Simulation summary

According to HISS+SOC, a (001) film of La3Ga2Ge4 (about 8 Å thick (on the ordered crystal's own axes), with Sn for the outermost Ga) (remark: doubtful) has a workfunction of 3.87 eV.